Calculated properties

ordered Hf₀.₇₅Ti₀.₂₅N (Pmmm, orthorhombic), Zr substitutional on Hf (site 1 of 2), 1/12 substitution by r²SCAN → density of electronic states g(E) within roughly 0.4 eV on either side of the Fermi level 0.327 states/eV per atom
AgCo₃ (Pm3̄m, cubic) by WC → density of electronic states g(E) within roughly 0.4 eV on either side of the Fermi level 1.143 states/eV per atom, spin polarization P close to the Fermi level -76.83 %, largest single-site spin moment (m_max) 1.798 μB